compound & space group & system & method & remark & on-site IFC of Si (softest axis) [eV/Å²] & on-site force constant of Si along the intermediate principal axis [eV/Å²] & maximum principal value of the onsite force-constant tensor Φ$_{ii}$ of the silicon atom [eV/Å²] \\
\hline
cubic ZnTe & - & substitutional silicon impurity at the tellurium site (SiTe), charge -2 & HSE06 & its small supercell probably lowers the symmetry & 11.3 & 11.5 & 11.5 \\
monoclinic ZrO$_{2}$ & #14 & substitutional silicon impurity at the zirconium site (SiZr), neutral, Si relaxed off the site & HSE06 & - & 26.7 & 38.7 & 41.2 \\